Computed values

fluorinated monoclinic HfO2(001), with 7.6 bridging F per nm², C atom (bonded to 3 H and O) of intact adsorbed MeOH, coverage 0.95 per nm² / r2SCAN ΔSCF on r2SCAN+rVV10 geometries (remark: not checked against measurements; one of several forms of this termination; the surface is metastable, as it has a lower form) / C 1s binding energy shift relative to C bonded to 3 H and O in gas-phase methanol: -0.02 eV / initial-state part of the C 1s shift (relative to C bonded to 3 H and O in gaseous MeOH): 1.29 eV / final-state (screening) part of the C 1s shift (relative to C bonded to 3 H and O in gaseous MeOH): -1.31 eV
third transition state in the aqueous cleavage of the Si-Si bond of Si(OH)F-Si on an edge of a ten-atom cage cut from silicon and capped with H, as on a (100) face (a cluster model of silicon) by HF2⁻, 3 further explicit waters, etchant at 1 mol/L, associative path; at this point: H transfer / B3LYP-D4/C-PCM / Si-Si bond distance (bond to the leaving group): 4.131 angstrom / imaginary frequency (absolute value): 593 cm-1
gas-phase reaction RhCl(cod) + SiH4 → RhH(cod) + SiH3Cl, cod: 1,5-cyclooctadiene / CCSD(T)//PBE0-D3(BJ) (remark: not checked against measurements) / ΔrH(298 K): 55.6 kJ mol⁻¹
isolated neutral O–Sb atom pair, lowest-energy electronic solution found / scalar-relativistic r2SCAN / ε_HOMO(R = 0.5 Å): -3.82 eV / ε_HOMO(R = 0.6 Å): -3.17 eV / ε_HOMO(R = 0.7 Å): -2.84 eV / ε_HOMO(R = 0.8 Å): -3.13 eV / ε_HOMO(R = 0.9 Å): -3.56 eV / ε_HOMO(R = 1 Å): -4.10 eV
α-Al2O3 (space group R-3c), C on O's site, charge +4, C relaxed off the site, like an interstitial beside a vacancy, no free-carrier scattering, 1e20 defects/cm³, averaged over directions / r2SCAN + T-matrix and Boltzmann transport (remark: this method missed its lab check on dopants that give free carriers; the defect's scattering is probably a little low) / phononic thermal conductivity k_ph at 200 K: 40.7 W m-1 K-1 / phononic thermal conductivity k_ph at 400 K: 19.6 W m-1 K-1 / phononic thermal conductivity k_ph at 600 K: 13.9 W m-1 K-1
amorphous form of HfF4, reaction Hf* + F* + SiCl4(g) → HfCl* + SiFCl3(g) at a top Hf atom (originally bonded to 6 F), surface unit cell of 1.39 nm² / RPBE//r2SCAN+rVV10 (remark: not checked against measurements; one site of one small amorphous model) / ΔE_rxn for the ligand-uptake step: -0.13 eV
monoclinic Ga2O3, Ti_i / DD-RSH-CAM (remark: a lower state may be missing; less sure for a partly filled d or f shell; the host's gap may be too wide; this method missed its lab check) / trap level E_t − E_v (4+/3+): 3.65 eV / trap depth E_c − E_t (4+/3+): 2.09 eV / trap level E_t − E_v (3+/2+): 5.18 eV / trap depth E_c − E_t (3+/2+): 0.56 eV
O interstitial in an amorphous Ga-Zn mixed oxide (Ga:Zn = 1:2 by moles of metal), peroxo site (q = 0 geometry), O(1)–Zn 1.92/2.08 Å, O(2)–Ga 1.88 Å, O(2)–Zn 2.03 Å / hybrid DFT (HSE06) (remark: a learned potential made the glass; not checked against measurements, and a related check on crystals missed; a single hole may be bound too weakly; one site in one model) / trap depth E_c − E_t (0/1-): 1.21 eV / acceptor ionization energy (0/1-): 1.34 eV
O vacancy in the vicinity of the a-InGaZn4O7/a-Al2O3 interface, 1.4 Å into the amorphous InGaZn4O7 from interface 2, total charge 0, reaction: the O vacancy + H2 → 2 H on its cations / RPBE + transition-state theory with a kT/h prefactor (remark: one path at one site in one model; not checked against measurements) / log10 of the reverse-reaction rate per second with zero-point vibrational energy correction, 125 °C: -1.1 / log10 of the reverse-reaction rate per second with zero-point vibrational energy correction, 400 °C: 4.8
RuAl (space group Pm-3m), Cl on Al's site / RPBE + defect scattering theory (remark: not checked against measurements) / dρ_0/dc (c → 0): 3.13 μΩ cm per at.%
single Al atom adsorbed on W(110) / transition-state theory on PBEsol with r2SCAN+rVV10's prefactor (remark: the same calculation in r2SCAN+rVV10 missed its lab check on barriers) / single-path hopping rate in the most favorable direction at 25 °C: 2100 s⁻¹ / single-path hopping rate in the most favorable direction at 100 °C: 160000 s⁻¹ / single-path hopping rate in the most favorable direction at 250 °C: 2.3e+07 s⁻¹ / single-path hopping rate in the most favorable direction at 400 °C: 3.5e+08 s⁻¹
β-ZrF4 (100) surface, reaction Zr* + F* + Zn(C2H5)2(g) → Zr(C2H5)* + ZnF(C2H5)(g) at a top Zr atom (originally bonded to 6 F), surface unit cell of 1.54 nm² / r2SCAN+rVV10 (remark: not checked against measurements) / ΔE_rxn for the ligand-uptake step: 0.80 eV
Mo native oxide, modeled as a-MoO3 with 4.1 OH/nm², reaction O-H* + HfCp2Me2 → O-Hf(C5H5)2Me* + CH4 (HfCp2Me2 = bis(cyclopentadienyl)dimethylhafnium), 1.46 nm² surface unit cell, gas-phase pressure of 10 Pa / transition-state theory on r2SCAN+rVV10 (remark: this method missed its lab check on sticking probabilities; an upper limit; from a constrained structure, not a true saddle; one patch of a glass that a learned potential made; with estimated vibrations) / lg(r_net / s⁻¹) per site, competing pathways excluded, T = 150 °C: -0.4 / lg(r_net / s⁻¹) per site, competing pathways excluded, T = 250 °C: -0.7 / lg(r_net / s⁻¹) per site, competing pathways excluded, T = 350 °C: -0.9 / lg(r_net / s⁻¹) per site, competing pathways excluded, T = 450 °C: -1.0
regular network O atom close to the interface of amorphous Al2O3 on amorphous InGaZnO4, 6.6 Å into the amorphous InGaZnO4 from interface 2, total charge +1, reaction: O-H → H on another O, sought towards the channel's middle / HSE06 + transition-state theory with a kT/h prefactor (remark: one path at one site in one model; may include a change elsewhere in the stack; the products have a lower arrangement; not checked against measurements) / log10 of the reverse-reaction rate per second with zero-point vibrational energy correction, 125 °C: 5.6 / log10 of the reverse-reaction rate per second with zero-point vibrational energy correction, 400 °C: 8.8
amorphous InGaO_x (In/Ga = 3/1), O atom (bonded to 3 In; 3.77 Å from the defect) at interstitial H (charge -1; as a hydroxyl; nearest metals In at 2.6 Å, In at 2.8 Å, In at 2.8 Å, In at 2.9 Å and Ga at 3.0 Å) / LAK on r2SCAN geometries (remark: such values missed their lab check; a learned potential made the glass; the structure isn't a minimum in HSE06; it may ionize in a larger cell; metals trap two of the electrons, and in HSE06 such forms are almost never as stable as charge +1; includes a lasting rearrangement of the glass) / ¹⁷O NMR quadrupolar coupling parameter C_Q: 4.55 MHz
the aqueous cleavage of the Ge-Te bond of GeH2(OH)-TeGeH3 (a cluster model of GeTe) by HF, 3 further explicit waters, etchant at 1 mol/L, associative path / PBE0-D3(BJ)/SMD//B3LYP-D4 (remark: this method missed its lab check) / G(reactant complex) − G(separated reactants) at 25 °C: 13.8 kJ mol⁻¹ / Gibbs energy change at 25 °C on going from the separated reactants to transition state 1 (Ge-F formation accompanied by 2 H transfers): 53.1 kJ mol⁻¹ / relative Gibbs energy of the intermediate adduct (25 °C, separated reactants taken as zero): 49.5 kJ mol⁻¹ / relative free energy of TS2 at 25 °C (Ge-Te cleavage, separated reactants taken as zero): 66.0 kJ mol⁻¹ / G_rel of the product complex (25 °C, reference: infinitely separated reactants): 52.7 kJ mol⁻¹
bare amorphous InGaZnO4 substrate, surface In atom (bonded to 3 O, and to O of the adsorbate; 4.2 Å below the adsorbate-free surface's top heavy atom) beside adsorbed atomic O, coverage 0.86 × 10¹⁴ cm⁻² / PBEsol ΔSCF on r2SCAN+rVV10 geometries (remark: its lab check passed, but had no case like this; one small patch, and a learned potential made the glass; a bond of the surface opens) / In 3d5/2 relative binding energy (substrate line set to zero): 0.13 eV
ScSi (space group No. 63), Sc_Si-V_Si pair / RPBE (remark: the same calculation in r2SCAN missed its lab check on diffusion in compounds) / activation energy for migration along [100]: 3.02 eV / diffusion activation energy Q along the a axis, defect formation plus migration, stoichiometric composition at 300 °C: 7.73 eV / activation energy for migration along [010]: 3.45 eV / b-axis diffusion activation energy, E_f + E_m, stoichiometric crystal at 300 °C: 8.15 eV / migration barrier along c: 1.74 eV / defect formation energy plus migration barrier along the c axis, stoichiometric crystal at 300 °C: 6.44 eV
Ru(0001) with a quarter monolayer of atomic oxygen adsorbed at hcp hollows in a (2×2) arrangement, surface Ru atom (bonded to O and 9 Ru, and to I of the adsorbate; 1.1 Å below the adsorbate-free surface's top heavy atom; one of 3 alike) beside intact adsorbed TiI4, coverage 0.99 × 10¹⁴ cm⁻² / r2SCAN on r2SCAN+rVV10 geometries (remark: partly dissociated, with a bond stretched by over 18%; at best metastable, as a reacted form is lower; a bond of the surface opens) / ground-state QTAIM charge of Ru: 0.24 e / QTAIM charge of Ru in the presence of the core hole, including the hole's charge: -0.07 e / initial-state ΔBE(Ru 3d5/2) range across like atoms (max − min): 0.09 eV
3C-SiC, Cd_Si, net charge -2 e / HSE06 (partly with r2SCAN force constants) + T-matrix (remark: not checked against measurements; the defect's scattering is probably a little low; a weak resonance can come from the cell's size; from a small supercell, whose images affect the defect strongly) / frequency of resonant phonon scattering: 4.1 THz
the gas-phase dissociative electron attachment e⁻ + ZrF4(thf) → ZrF3(thf)⁻ + F, thf: tetrahydrofuran / PBE0-D3(BJ)//ωB97X-D3(BJ) (remark: not checked against measurements) / thermodynamic threshold (T = 0 K): 6.33 eV
isolated neutral Cu–Lu atom pair, lowest-energy electronic solution found / scalar-relativistic r2SCAN / ε_HOMO(R = 1.4 Å): -3.53 eV / ε_HOMO(R = 1.5 Å): -3.37 eV / ε_HOMO(R = 1.6 Å): -3.60 eV / ε_HOMO(R = 1.8 Å): -3.27 eV / ε_HOMO(R = 2 Å): -3.75 eV / ε_HOMO(R = 2.2 Å): -3.84 eV
centrosymmetric orthorhombic (Pbcn) HfO2 with Sn dopants on 25% of the metal sites, 0 GPa, Hf24Sn8O64 quasirandom supercell, single configuration / DFT (LDA) (remark: not checked against measurements) / smallest of the three pseudocubic lattice parameters: 4.859 angstrom / median of the three pseudocubic lattice parameters: 5.151 angstrom / longest pseudocubic lattice parameter: 5.646 angstrom
bare Cu(111), ordered monolayer of the thiol C12H10S (R-SH → RS* + ½ H2, R = biphenyl-4-yl), 4.55 molecules per nm², 2 per cell / rev-vdW-DF2 (remark: not checked against measurements) / bare-surface work function Φ_0: 5.06 eV